{"formula": "Cu2 Ga5 Mg4", "sg": "No. 10", "xc": "r2SCAN", "Vzz(Cu) [×10²¹ V/m²]": 2.95, "EFG asymmetry (Cu)": 0.50, "magnitude of e²qQ/h at the Cu site [MHz]": 15.7, "highest Cu NQR frequency [MHz]": 8.17}
{"formula": "B2 C1 U1", "sg": "No. 51", "xc": "r2SCAN", "largest on-site spin moment (sphere-integrated) [μB]": 1.46}
{"formula": "F6 La1 Ti1", "sg": "No. 71", "xc": "r2SCAN+U", "distance to the convex hull [meV atom⁻¹]": 99, "theoretical density [g cm⁻³]": 3.11}
{"formula": "YScIn", "sg": "P63/mmc", "xc": "r2SCAN", "ΔEf [eV atom⁻¹]": -0.48}
{"formula": "LiZn(CO3)(OH)", "sg": "No. 31", "xc": "r2SCAN", "effective mass of electrons [m_e]": 0.57}
{"formula": "Al1 Ge2 Pd8", "sg": "No. 12", "xc": "r2SCAN", "real part of the dielectric function at 633 nm": -3.7, "absorptive part ε2 of the complex permittivity for 633 nm light": 18}
{"formula": "InTe3", "sg": "Cmcm", "xc": "r2SCAN+rVV10", "G-modulus [GPa]": 14.5, "Young's modulus E [GPa]": 38.9, "Poisson's ratio σ": 0.34, "theoretical density [g cm⁻³]": 6.73, "incompressibility K [GPa]": 36.0, "universal anisotropy index (5G_V/GR + KV/KR − 6)": 3.2}
{"formula": "In1 Pd1 Sr4", "sg": "No. 15", "xc": "r2SCAN", "avg. Bader charge (Sr) [e]": 1.13, "avg. Bader charge (Pd) [e]": -1.94, "avg. Bader charge (In) [e]": -2.59}
{"formula": "AgBiPdSe3", "sg": "P212121", "xc": "r2SCAN+rVV10", "avg. Bader charge (Ag) [e]": 0.32, "avg. Bader charge (Bi) [e]": 1.07, "avg. Bader charge (Pd) [e]": 0.12, "avg. Bader charge (Se) [e]": -0.51}
{"formula": "Ga3 Ir1 Sr3", "sg": "No. 12", "xc": "r2SCAN", "shortest Ir–Ga distance [angstrom]": 2.51, "dNN(Ga–Ga) [angstrom]": 2.71, "shortest Sr–Ga distance [angstrom]": 3.22}
{"formula": "As2 Ca1 Pb2", "sg": "No. 166", "xc": "r2SCAN+rVV10", "Vzz(Ca) [×10²¹ V/m²]": 0.36, "EFG asymmetry (Ca)": 0.00, "magnitude of e²qQ/h at the Ca site [MHz]": 0.357, "highest Ca NQR frequency [MHz]": 0.077, "Vzz(Pb) [×10²¹ V/m²]": -11.2, "EFG asymmetry (Pb)": 0.00}
{"formula": "Cr1 Se4 Ti1 V1", "sg": "No. 8", "xc": "r2SCAN", "paramagnetic Curie–Weiss temperature [K]": -99}
{"formula": "Nb1 Pd4 V1", "sg": "No. 47", "xc": "r2SCAN", "mean Nb Bader volume [Å³]": 13.2, "mean V Bader volume [Å³]": 10.7, "mean Pd Bader volume [Å³]": 16.6}
{"formula": "Hf2 Mg1 Rh2", "sg": "No. 127", "xc": "r2SCAN", "shortest Hf–Rh distance [angstrom]": 2.71, "shortest Mg–Rh distance [angstrom]": 2.96}
{"formula": "Ca3 Mg1", "sg": "No. 123", "xc": "r2SCAN", "spectral reflectance R(λ) at 450 nm [%]": 52, "spectral reflectance R(λ) at 550 nm [%]": 68, "spectral reflectance R(λ) at 633 nm [%]": 73, "spectral reflectance R(λ) at 650 nm [%]": 73}
{"formula": "Ag2F5", "sg": "C2/c", "xc": "r2SCAN", "real part of the dielectric function at 633 nm": -0.79, "absorptive part ε2 of the complex permittivity for 633 nm light": 4.0}
{"formula": "Ga2 La1 Y1", "sg": "No. 225", "xc": "r2SCAN", "interband ε2 at 3 eV": 14, "interband ε2 at 5 eV": 5.2}
{"formula": "LaMgPdGa2", "sg": "Imm2", "xc": "r2SCAN", "interband ε2 at 3 eV": 13, "interband ε2 at 5 eV": 6.4}
{"formula": "Pd1 Rh4 Sb3 Sr2", "sg": "No. 115", "xc": "r2SCAN", "Rh 4d electron count per atom (filled states)": 8.6, "centroid of the occupied Rh 4d PDOS (EF = 0) [eV]": -2.52, "Pd 4d electron count per atom (filled states)": 9.4, "centroid of the occupied Pd 4d PDOS (EF = 0) [eV]": -2.78, "Sb 5s electron count per atom (filled states)": 1.6, "centroid of the occupied Sb 5s PDOS (EF = 0) [eV]": -10.24}
{"formula": "Na3 Pu1 Te6 Ti2", "sg": "No. 12", "xc": "r2SCAN+rVV10", "D(EF) [per eV per atom]": 0.054}
{"formula": "Pt3AgZn6", "sg": "P21/m", "xc": "r2SCAN", "Drude plasma frequency [eV]": 5.80, "rms Fermi velocity ⟨v_F²⟩^(1/2) [×10⁵ m/s]": 8.08, "interconnect figure of merit ρλ [×10⁻¹⁶ Ω m²]": 12.5, "minimum plasma energy ħω_p [eV]": 4.38, "maximum plasma energy ħω_p [eV]": 7.38, "product of resistivity and electron mean free path along the most favourable axis [×10⁻¹⁶ Ω m²]": 8.11}
{"formula": "La2 Mg1 S4", "sg": "No. 122", "xc": "r2SCAN", "mean La Bader volume [Å³]": 20.3, "mean Mg Bader volume [Å³]": 6.7, "mean S Bader volume [Å³]": 28.6}
{"formula": "Ba2Ni3O8", "sg": "C2/m", "xc": "r2SCAN+U", "elastic constant C11 [GPa]": 185, "elastic constant C12 [GPa]": 68.7, "elastic constant C13 [GPa]": 107, "elastic constant C22 [GPa]": 183, "elastic constant C23 [GPa]": 88.4, "elastic constant C33 [GPa]": 200}
{"formula": "At1 Bi1 S1", "sg": "No. 11", "xc": "r2SCAN+rVV10", "electron effective mass along b [m_e]": 0.15, "electron effective mass me* at 16° to [10−1] [m_e]": 0.24, "electron effective mass me* at 19° to [101] [m_e]": 1.3}